crystal  symmetry  case  functional  remark  result
amorphous mixed oxide of indium, gallium and zinc in the atomic proportions 1:2:1  -  O atom (bonded to 1 In, 1 Ga and 1 Zn; 2.75 Å from the defect) at interstitial H (charge -1; as H on metal; nearest metals Zn at 1.6 Å, Ga at 1.8 Å, In at 3.1 Å, Ga at 3.2 Å and Ga at 3.2 Å)  r2SCAN meta-GGA  not checked against measurements; a learned potential made the glass; usually not the lowest form at this charge; without the cell's charged background, about 0.2 eV higher per unit of positive charge; with the core hole its sign may differ  initial-state oxygen 1s core-electron binding energy minus its mean value in the film without defects -0.50 eV; initial-state ΔBE(O 1s) vs. the same atom without the defect 0.01 eV
diamond cubic Si  Fd$\bar{3}$m  substitutional boron impurity complexed with a hydrogen interstitial defect, charge 0, C3v symmetry, local vibrational mode: the 3rd highest of 3  RPBE at r2SCAN's lattice  -  harmonic frequency calculated in the 64-atom host supercell with one k-point 584 1/cm